Calculated properties

According to r2SCAN, antiperovskite PbSc3B has an average Bader volume of Sc of 12.3 Å3, an average Bader volume of Pb of 43.1 Å3 and an average Bader volume of B of 21.8 Å3.
At the r²SCAN+U level, PuSr3O6 in R-3 shows an average Bader volume of Sr of 17.9 Å3, an average Bader volume of Pu of 14.1 Å3 and an average Bader volume of O of 17.5 Å3.
At the r2SCAN level, FePd5Al2 in Pbam shows an average Bader volume of Fe of 10.5 Å3, an average Bader volume of Pd of 18.0 Å3 and an average Bader volume of Al of 6.9 Å3.
At the r2SCAN level, Mo4Li2O13 in P-1 shows an average Bader volume of Li of 3.1 Å3, an average Bader volume of Mo of 9.5 Å3 and an average Bader volume of O of 15.4 Å3.
At the r2SCAN level, GaAuAgMg in F-43m shows an average Bader volume of Mg of 5.6 Å3, an average Bader volume of Ag of 20.4 Å3, an average Bader volume of Au of 25.9 Å3 and an average Bader volume of Ga of 15.6 Å3.
At the r²SCAN+rVV10 level, RbBaAs3 in C2/m shows an average Bader volume of Rb of 30.4 Å3, an average Bader volume of Ba of 28.8 Å3 and an average Bader volume of As of 35.4 Å3.
According to r²SCAN+rVV10, C6H16Cl4CoN2 in C2/c has an average Bader volume of N of 10.1 Å3, an average Bader volume of H of 5.4 Å3, an average Bader volume of Co of 12.8 Å3, an average Bader volume of C of 8.2 Å3 and an average Bader volume of Cl of 33.4 Å3.
According to r²SCAN+rVV10, CeSrCs2Se4 in P2/m has an average Bader volume of Cs of 39.0 Å3, an average Bader volume of Sr of 19.6 Å3, an average Bader volume of Ce of 20.2 Å3 and an average Bader volume of Se of 40.2 Å3.